Computed values

r2SCAN run on FeCo (Amm2) (remark: doubtful: it relaxed to a cell whose proportions differ from the given one's by over 8%) finished: net magnetic moment μ = 2.3 μB/atom [experimental value: FeCo (CsCl type (B2), Pm-3m): saturation moment per atom = 2.35 μB (atomically ordered)]
PBEsol+SOC run on SrCu3O4 (Cmmm) finished: net magnetic moment μ = 0.1 μB/atom
optB86b-vdW run on rhombohedral lanthanum orthoferrite, -2% [0001] uniaxial strain finished: net magnetic moment μ = 0.7 μB/atom [experimental value: unstrained LaFeO3 (orthorhombic perovskite, Pnma): saturation moment per atom = 0.0088 μB (single crystal, in a saturating field, weak ferromagnetic moment of canted antiferromagnet, bulk)]
r2SCAN+SOC run on CeScSi (I4/mmm, no. 139), -3% (001) biaxial strain finished: net magnetic moment μ = 0.6 μB/atom
optB86b-vdW run on Cd2MnI2Cl4 (C2/m, no. 12) finished: net magnetic moment μ = 0.6 μB/atom
PBEsol+SOC run on MnPd5 (P-62m, no. 189) (remark: not the ground state) finished: net magnetic moment μ = 0.8 μB/atom
HSE06 run on Mo2TiTe6 (R-3, no. 148), constrained to the Hf2TiTe6 lattice finished: net magnetic moment μ = 0.5 μB/atom
WC run on Li3CeBi2 (P-3m1, no. 164), -1.5% (10-10) biaxial strain finished: net magnetic moment μ = 0.2 μB/atom
PBEsol run on NaCrTiS4 (Cm) finished: net magnetic moment μ = 0.4 μB/atom
vdW-DF-cx run on MoHf2S6 (R-3, no. 148) finished: net magnetic moment μ = 0.1 μB/atom
HSE06 run on Co7In (Fm-3m, no. 225) (remark: doubtful: the cell isn't fully relaxed) finished: net magnetic moment μ = 1.6 μB/atom
r2SCAN+SOC run on ScTiCo4Al2 (P4/mmm, no. 123) finished: net magnetic moment μ = 0.1 μB/atom
LDA run on V3ZrS5Te3 (P3m1, no. 156), constrained to the Hf3ZrS5Te3 lattice finished: net magnetic moment μ = 0.3 μB/atom
HSE06 run on L12 MnPd3 (Pm-3m) finished: net magnetic moment μ = 1.3 μB/atom
WC run on NbCoGa2 (P4/mmm), on the lattice of VCoGa2 finished: net magnetic moment μ = 0.1 μB/atom
optB88-vdW run on BaVNiP2 (I-4m2, no. 119), ε_biax = +1.6% in the (110) plane, all other strains zero finished: net magnetic moment μ = 0.2 μB/atom